{"compound": "initially bare α-Al2O3(0001), after replacing 7.3 O per nm² by 2 Cl each", "system": "reaction O(surface) + 2 HCl(g) → 2 Cl(surface) + H2O(g), 1.37 nm² cell", "method": "r²SCAN+rVV10", "remark": "not checked against measurements; a rebuilt layer, which a real surface needn't reach", "average ΔE of reaction over the coverage range from zero to the present coverage [eV]": -0.51, "coverage-averaged reaction energy, 5.1 nm⁻² → this coverage [eV]": 0.39}
{"compound": "ZnO (hexagonal, P63mc) with 6.25% Se occupancy on the O site (2.6×10²¹ cm⁻³)", "system": "periodic array of neutral dopants, at the undoped r2SCAN lattice, no spin-orbit coupling", "method": "HSE06 on r²SCAN geometries", "remark": "not checked against measurements", "number of free charge carriers in the host bands per impurity atom": 0.00, "calculated forbidden energy gap of the dopant-free host [eV]": 2.514, "calculated gap between occupied and unoccupied bands of the doped supercell at the sampled k-points [eV]": 1.705}
{"compound": "O at an interstitial site in amorphous In-Zn oxide (In:Zn = 1:1 at. ratio)", "system": "mean over sites", "method": "DFT (r2SCAN)", "remark": "a learned potential made the glass; not checked against measurements, and a related check on crystals missed", "(0/−2) transition level above the valence band [eV]": 0.46}
{"compound": "Si–N bond cleavage by H2O, aided by H₂PO₄⁻(aq), in the Si(NH₂)₃-N(SiH₃)₂ cluster model of silicon nitride", "system": "3 further explicit waters, etchant at 1 mol/L, associative path", "method": "LC-ωPBE-D3(BJ)/SMD//B3LYP-D4", "remark": "this method missed its lab check", "complexation free energy at 25 °C (reactant complex minus separated reactants) [kJ/mol]": 16.8, "first transition-state free energy referenced to the reactants at infinite separation (silicon–oxygen bond formation, 25 °C) [kJ/mol]": 45.2, "ΔG(INT1, adduct) at 25 °C relative to separated reactants [kJ/mol]": 8.6, "ΔG(separated reactants → adduct Int2) at 25 °C [kJ/mol]": -3.8, "ΔG(separated reactants → H-transfer TS3) at 25 °C [kJ/mol]": 15.8, "Int3 adduct free energy vs. free reactants (25 °C) [kJ/mol]": 14.7}
{"compound": "amorphous In-Ga-Zn oxide (In:Ga:Zn = 2:1:1)", "system": "Zn atom (bonded to 5 O at 1.96 to 2.42 Å), defect-free, quenched sample 4", "method": "HSE06 on r²SCAN geometries", "remark": "such values missed their lab check; a learned potential made the glass", "zinc-67 quadrupolar coupling C_Q [MHz]": 34.1}
{"compound": "polar orthorhombic (Pca21) Hf₀.₅Zr₀.₅O₂ with Nb on 12.5% of the cation sites and N on 6.25% of the anion sites", "system": "stress-free, one quasi-random Hf14Zr14Nb4O60N4 cell", "method": "hybrid DFT (HSE06)", "remark": "not checked against measurements", "mean optical dielectric constant": 4.93}
{"compound": "gaseous iPr-amd", "system": "name: the neutral radical of the N,N'-diisopropylacetamidinato ligand", "method": "r²SCAN-D4//ωB97X-D3(BJ)", "remark": "not checked against measurements", "first vertical ionization energy [eV]": 8.45, "first adiabatic ionization energy (cation relaxes to a rearranged structure) [eV]": 5.69, "electron affinity (vertical) [eV]": 1.62, "anion vertical electron detachment energy (VEDE) [eV]": 1.91}
{"compound": "Cu", "space_group": "Fm-3m", "system": "Nb on Cu's site at the coherent twin boundary on (111)", "method": "DFT (r2SCAN)", "remark": "not checked against measurements", "segregation energy at the site closest to the fault plane (negative = bound) [eV]": 0.055, "E_seg at the most stable site near the fault, negative for binding [eV]": -0.007}
{"compound": "cod adsorbed on Ir(211)", "system": "cod: 1,5-cyclooctadiene", "method": "detailed balance with unit sticking on RPBE//rev-vdW-DF2", "remark": "the same calculation in rev-vdW-DF2 missed its lab check on binding energies", "log10 of the desorption rate constant in s⁻¹ at 200 °C": 3.3, "log10 of the desorption rate constant in s⁻¹ at 300 °C": 5.9, "log10 of the desorption rate constant in s⁻¹ at 400 °C": 7.8}
{"compound": "polar Pca2₁ phase of Hf₀.₅Zr₀.₅O₂ with 6.25 cat.% Ge", "system": "(111) film at 0% biaxial strain, one quasi-random Hf15Zr15Ge2O64 cell, uniform polarization reversal with oxygen crossing the cation planes, through Pbcm", "method": "DFT (LDA)", "remark": "the same calculation in r2SCAN+rVV10 missed its lab check; real films switch at far lower fields", "intrinsic coercive field from max. dE/dP along the path, forward switching [MV/cm]": 17.4, "intrinsic coercive field from max. dE/dP along the path, backward switching [MV/cm]": 18.8}
{"compound": "O at an interstitial site in amorphous In-Ga oxide (In:Ga = 1:2 at. ratio)", "system": "at a site where it rests at charge 0 as a peroxide ion, with O bonded to Ga at 1.95 Å, In at 2.20 Å, and O bonded to Ga at 2.02 Å, In at 2.17 Å", "method": "hybrid DFT (HSE06)", "remark": "a learned potential made the glass; not checked against measurements, and a related check on crystals missed; a single hole may be bound too weakly; one site in one model", "defect correlation energy U_eff [eV]": -0.61}
{"compound": "GaInO₄Zn", "space_group": "P2/m", "system": "Hf replacing In adjacent to Hf replacing In, Ga and Zn ordered in rows, charge +2, on the In site with 6 O at 2.17 to 2.23 Å, atom: O with 1 Zn at 2.08 Å, 2 Hf at 2.09 to 2.18 Å and 1 In at 2.19 Å, 2.1 Å from the defect", "method": "HSE06 ΔSCF on r²SCAN geometries", "remark": "such values missed their lab check", "O 1s binding energy shift with respect to the corresponding site in the pristine bulk [eV]": 0.72, "O 1s core-level binding energy shift relative to the average over O sites in the perfect crystal [eV]": 0.48}
{"compound": "scission of chemisorbed CH₃C(O)CCCH₂ into adsorbed CH₃CCCCH₂ and adsorbed O on CsCl-type RuSi(110) with Ru/Si termination", "method": "rev-vdW-DF2", "remark": "not checked against measurements", "ΔE of reaction with adsorbates at infinite separation [eV]": 0.41}
{"compound": "N dangling bond bonded to two Si, close to the interface of Si₃N₄ on polar GaN faces", "system": "1.8 Å into the amorphous Si3N4 from interface 2, the N face, (000-1), of GaN against Si3N4, total charge 0, reaction: among the atoms of N• + H2, a step that breaks N-H and N-H and forms N-H", "method": "hybrid DFT (HSE06)", "remark": "one path at one site in one model; an end point may not be fully relaxed; not checked against measurements", "ΔE(∞), reactants and products each at infinite separation [eV]": -0.22}
{"compound": "adsorbate-free TiN(100)", "system": "reaction AlMe3 → AlMe2* + Me* (dissociative adsorption), 1.16 nm² cell", "method": "r²SCAN+rVV10", "remark": "not checked against measurements; its electronic state is in doubt", "adsorption energy of the reactant before it reacts (negative values mean binding) [eV]": -2.15, "ΔE_rxn from the separated reactants to the product [eV]": -0.60, "ΔE_rxn from the separated reactants to the product, at the most favourable site found [eV]": -0.98}
{"compound": "SiO₂/Ge(001)", "system": "Ge atom (bonded to 2 O at 1.76 to 1.78 Å and 2 Ge at 2.47 Å; 0.6 Å into the Ge from the interface) in a stack", "method": "hybrid DFT (HSE06)", "remark": "one small model of the interface", "IAO-derived net atomic charge q(Ge) in the ground state [e]": 0.94}